Calculations on ordered Sc₀.₂₅In₀.₂₅Al₀.₅N (space group I-4) with LDA yield a me* of 0.34 mₑ.
With LDA, we obtain for Ga2SbCl (space group P-6m2) (at 1 GPa) a volume per atom of 24.5 Å³ per atom.
With PBE, we obtain for BiCa₂O₆Ta (space group I4/m) a directional harmonic mean hole mass ⟨1/mh*⟩⁻¹ of 0.488 mₑ.
Calculations on CN₃Nb₄ (space group P3m1) with r2SCAN yield an E_f of -0.99 eV/atom.